Computed values

formula, case, functional, remark, mean static k value at fixed strain, "ε_aa(0) at fixed strain, a being the long axis", static dielectric constant along b at fixed strain, static relative permittivity ε_r along the polar c-axis at constant strain
"La,Ce-codoped polar orthorhombic (Pca2_1) ZrO2 with La on 12.5% and Ce on 6.25% of the cation sites and compensating vacancies on 3.12% of the O sites", "stress-free, one quasi-random Zr26La4Ce2O62 cell", GGA-PBEsol, the polar phase is strongly distorted, 31.6, 26.8, 31.4, 36.6